First-principles data

α-cristobalite SiO2(101) with 4.9 NH2 per nm², etch step (*O)3Si(NH2) + HF(g) → (*O)3SiF + NH3(g) (HF replacing NH2), periodic slab with a lateral area of 1.63 nm²
functional: transition-state theory on rev-vdW-DF2//r2SCAN+rVV10
remark: r2SCAN+rVV10 missed its lab check on barriers; the surface is metastable, as it has a lower form
log10 of the rate of crossing the barrier in s⁻¹ (from the gas at 1 Torr, per free site, 250 °C): -0.1
log10 of the rate of crossing the barrier in s⁻¹ (from the gas at 1 Torr, per free site, 600 °C): 0.8
log10 of the rate constant of crossing the barrier in s⁻¹ (from the adsorbed state, 25 °C): -2.0
log10 of the rate constant of crossing the barrier in s⁻¹ (from the adsorbed state, 250 °C): 4.1
log10 of the rate constant of crossing the barrier in s⁻¹ (from the adsorbed state, 600 °C): 7.4